Simulation summary

Calculations on a 2D form of HfTaSe$_{4}$ with DFT-PBE (remark: doubtful) yield a near-Fermi-level density of states (DOS, window half-width ≈ 0.4 eV) of 0.392 states/eV per atom.
Calculations on neutral O in an interstitial position (O$_{\mathrm{i}}$) in Pt$_{5}$InP (P4/mmm) (28-site supercell) with WC yield a near-Fermi-level density of states (DOS, window half-width ≈ 0.4 eV) of 0.321 states/eV per atom.
With DFT-PBE, we obtain for Ni-site Co (Co$_{\mathrm{Ni}}$) in B2 nickel monoaluminide (1-in-16 replacement) a near-Fermi-level density of states (DOS, window half-width ≈ 0.4 eV) of 0.453 states/eV per atom.
With DFT-r2SCAN, we obtain for Nb substituting for Ti (next to 6 C) in Zr2Ti2C3N (R3m) (12.5% Nb) a near-Fermi-level density of states (DOS, window half-width ≈ 0.4 eV) of 0.226 states/eV per atom.
With DFT-r2SCAN, we obtain for a neutral vacancy on the N sublattice (V$_{\mathrm{N}}$) in ZrNbN$_{2}$ (P-6m2) (36-site supercell) a near-Fermi-level density of states (DOS, window half-width ≈ 0.4 eV) of 0.390 states/eV per atom.
With DFT-r2SCAN, we obtain for Hf$_{2}$Zr$_{2}$TaNbN$_{6}$ (C2) a near-Fermi-level density of states (DOS, window half-width ≈ 0.4 eV) of 0.321 states/eV per atom.
With DFT-r2SCAN, we obtain for a neutral vacancy on the Cu sublattice (V$_{\mathrm{Cu}}$) in Hf$_{2}$CoCu (P4/mmm) (32-site supercell) a near-Fermi-level density of states (DOS, window half-width ≈ 0.4 eV) of 0.827 states/eV per atom.
With DFT (LDA), we obtain for Ir substituting for Pt in Pt2B (P63/mmc) (25% Ir) a near-Fermi-level density of states (DOS, window half-width ≈ 0.4 eV) of 0.504 states/eV per atom.
Calculations on neutral interstitial Zn (Zn$_{\mathrm{i}}$) in Zn$_{2}$Al$_{5}$ (C2/m) (35-site supercell) with DFT-PBE yield a near-Fermi-level density of states (DOS, window half-width ≈ 0.4 eV) of 0.364 states/eV per atom.
Calculations on W-site Ta (Ta$_{\mathrm{W}}$) in CrWN$_{2}$ (Pmm2) (Ta doping level: 12.5%) with DFT-PBE yield a near-Fermi-level density of states (DOS, window half-width ≈ 0.4 eV) of 0.615 states/eV per atom.
With DFT-r2SCAN, we obtain for V substituting for Zr in Zr2CrB2 (P4/mbm) (1 in 12) (remark: not the ground state; doubtful) a near-Fermi-level density of states (DOS, window half-width ≈ 0.4 eV) of 0.535 states/eV per atom, a DOS spin polarization near E$_{F}$ of -53.45 %, a net spin magnetization integrated over the cell of 9.315 μB and a maximum local spin moment of 1.906 μB.
Calculations on RhNi (P-6m2) with LDA (VWN) yield a near-Fermi-level density of states (DOS, window half-width ≈ 0.4 eV) of 1.627 states/eV per atom, a DOS spin polarization near E$_{F}$ of -21.47 % and a maximum local spin moment of 0.805 μB.